{"compound": "I6 In2 Na1 Pu1", "space_group": "R3", "method": "r²SCAN+rVV10", "energy above hull [meV/atom]": 45, "cohesive energy [eV/atom]": 2.91, "density [g/cm³]": 4.92, "formation energy with spin-orbit coupling [eV/atom]": -0.998}